Simulation summary

1. W<sub>8</sub>Cr (I4/mmm, #139), (110) slab, thickness t = 13.2 Å: vdW-DF-cx (remark: doubtful: it includes the strain energy of another functional's geometry) surface energy 3.8 J/m²
2. PuMn<sub>2</sub>Si<sub>2</sub> (I4/mmm, #139), (100) slab, thickness t = 3.8 Å: DFT-r2SCAN (remark: doubtful: it includes the strain energy of another functional's geometry) surface energy 2.6 J/m²
3. NbW<sub>2</sub>Mo (Fm-3m, #225), (110) slab, thickness t = 11.2 Å: r²SCAN+SOC (remark: doubtful: it includes the strain energy of another functional's geometry) surface energy 3.2 J/m²
4. Rb<sub>2</sub>AcOsO<sub>6</sub> (Fm-3m, #225), (110) slab, thickness t = 9.2 Å: DFT-r2SCAN surface energy 0.8 J/m²
5. CeAl (Cmcm, #63), (110) slab, thickness t = 14.4 Å: CHGNet 0.3.0 (machine-learned potential) surface energy 0.7 J/m²
6. Fe<sub>2</sub>PtPd (P4/mmm, #123), (110) slab, thickness t = 7.6 Å: EAM (force field) surface energy 2.2 J/m²
7. BeTlCl3 (C2/m), (110) surface, 13.6 Å film: DFT-PBEsol surface energy 0.1 J/m²
8. Sr<sub>2</sub>AlO<sub>4</sub> (I4/mmm, #139), (100) slab, thickness t = 9.4 Å: SevenNet-l3i5 (machine-learned potential) surface energy 0.9 J/m²